orthorhombic ordered In₀.₅Ga₀.₅Se in Pmm2 by rVV10 -> theoretical gap between filled and empty levels 0.000 eV
tetragonal BaPt₂Zn₂ in I4/mmm, point defect Sr_{Ba}, 1/5 substitution by DFT-PBEsol -> substitution energy -0.1 eV
tetragonal Zn₄P₂BrCl in I4̄ by PBE0-1/3 -> energy of mixing from Zn2PBr and Zn2PCl in the I-42d structure 2.751 meV/atom
orthorhombic NbVO₅ in Pnma, point defect Zr_{Nb}, 1/4 substitution by r²SCANh (remark: doubtful) -> net spin moment of the cell 1 μB
α-Ti, (101̄1)-oriented surface, d_slab = 6.6 Å by DFT (LDA) (remark: doubtful: it includes the strain energy of another functional's geometry) -> surface energy 2.2 J/m² [experiment: Ti (P63/mmc): mean surface energy 1.7 J/m²]
cubic Ba₃AsO in Pm3̄m by DFT-r2SCAN -> density 5.622 g/cm³, mean distance to the nearest neighbour 2.867 Å, mean distance from As to its 12 nearest neighbours 3.745 Å
cubic Pd₈Al₁₅Co in F4̄3m by TPSS -> density of states within about 0.4 eV of the Fermi level 0.468 states/eV per atom, spin polarisation near the Fermi level -16.25 %, largest spin moment on one atom 1.412 μB
tetragonal CuSO₄ in P4̄2c, (101)-oriented surface, d_slab = 3.9 Å by HSEsol -> theoretical band gap 3.0 eV
spinel Mg₂SiO₄ by SCAN -> theoretical widest gap near the Fermi level 5.900 eV, theoretical gap between filled and empty levels 5.900 eV [experiment: Mg2SiO4 (forsterite, Pnma): band gap 8.8 eV (298 K, approximate value)]
tetragonal GaAl₄P₄As in I4̄, point defect Ga_{P}×, calculated in a cell of 40 atoms by DFT-HSE06 -> mean outward shift of the defect site's first shell of neighbours 0.128 Å, largest shift of a host atom 0.159 Å
tetragonal TiNb₇ in I4/mmm, point defect W_{Nb} (site 1 of 3), 1/28 substitution by DFT-HSE06 -> substitution energy -0.1 eV
CdBr2 in R-3m, sheet, 2 layers by r²SCAN+D3(BJ) -> electron affinity 3.8 eV
triclinic ordered InP₀.₅Sb₀.₅ in P1, point defect Sb_{In}× (site 2 of 4), calculated in a cell of 32 atoms by DFT (LDA) -> theoretical gap between filled and empty levels 0.000 eV
hexagonal SrAu₃Zn₂ in P6/mmm, point defect Li_{Zn}, dopant: Li, 25% by DFT-PBEsol (remark: doubtful) -> density of states within about 0.4 eV of the Fermi level 0.379 states/eV per atom
monoclinic Mo₄S₃Se₂Te₃ in Pm, point defect V_{Mo}× (next to 4 S and 2 Te), calculated in a cell of 24 atoms by DFT-HSE06 -> theoretical widest gap near the Fermi level 0.377 eV, theoretical gap between filled and empty levels 0.377 eV
tetragonal RhCo₄ in I4/mmm, (110)-oriented surface, d_slab = 5.4 Å by DFT-PBEsol -> surface energy 2.8 J/m²
monoclinic Al₆PAs₄Sb in Pm, point defect Ge_{Sb}, 1/4 substitution by DFT-HSE06 -> theoretical widest gap near the Fermi level 1.002 eV, theoretical gap between filled and empty levels 0.000 eV
orthorhombic Ba₂Ag₄Zn₃Ga in C222, point defect Pt_{Ag} (site 1 of 3), 1/12 substitution by DFT-PBEsol -> density of states within about 0.4 eV of the Fermi level 0.495 states/eV per atom
La₂Rh₂Bi, (100)-oriented film, about 8 Å thick, orientation given in the ordered crystal's axes, with cerium in place of the outermost lanthanum by DFT-PBEsol -> work function 2.9 eV
tetragonal SrInP in P4/nmm, (100)-oriented surface, d_slab = 8.6 Å by DFT-PBEsol -> density of states within about 0.2 eV of the Fermi level 0.358 states/eV per atom
tetragonal CaTi₂Ir₂ in I4/mmm, (100)-oriented surface, d_slab = 8.4 Å by HSEsol+SOC -> work function 3.5 eV
chalcopyrite ZnSiAs2 in I-42d, Mn substituting for Si, 1 in 10 by PBEsol+SOC -> net spin moment of the cell 3.011 μB, largest spin moment on one atom 3.318 μB, largest orbital moment on one atom, in size 0.025 μB
monoclinic PbSnSTe in Cm, (010)-oriented surface, d_slab = 8.6 Å by DFT-HSE06 -> surface energy 0.2 J/m²
Y2NCl3 in Pbcn by DSH -> theoretical widest gap near the Fermi level 5.993 eV, theoretical gap between filled and empty levels 5.993 eV
orthorhombic TaWMo₂ in Imm2 by DFT-PBEsol -> transverse speed of sound in a polycrystal 2.910 km/s, elastic Debye temperature 385.1 K
V5MnSi2 in P-4m2, neutral V vacancy (site 2 of 2), 32-atom cell by DFT-HSE06 (remark: doubtful: the average over energy may be far from the value at the Fermi level itself, and can even change the other way) -> density of states within about 0.4 eV of the Fermi level 0.442 states/eV per atom
trigonal VSiC₂ in P3m1, neutral vanadium self-interstitial, calculated in a cell of 48 atoms by DFT-PBEsol -> density of states within about 0.4 eV of the Fermi level 0.458 states/eV per atom
monoclinic MnFe₃Sn₂F₁₂ in C2 by DFT-r2SCAN -> largest spin moment on one atom 4.382 μB
tetragonal Ba₃Hf₂O₇ in I4/mmm, point defect Sc_{Hf}, 1/4 substitution by DFT-HSE06 (remark: doubtful) -> net spin moment of the cell 1 μB
tetragonal CaBiO₂I in I4mm, (100)-oriented surface, d_slab = 4.0 Å by DFT-HSE06 -> mean distance to the nearest neighbour 2.352 Å, distance between the film's outermost nuclei 4.285 Å, shortest distance between two atoms 2.021 Å
hexagonal Pd₆AlSn₂ in P6̄2m by DFT-HSE06 -> density of states within about 0.4 eV of the Fermi level 0.260 states/eV per atom
hexagonal Mg₃Pt₃In₂ in P6₃/mcm, point defect Neᵢ×, calculated in a cell of 32 atoms by DFT-r2SCAN -> largest shift of a host atom 0.204 Å